DFT results

According to r2SCAN+rVV10, HgCdAt4 in P-4m2 has a mean electron mass of 0.15 m_e.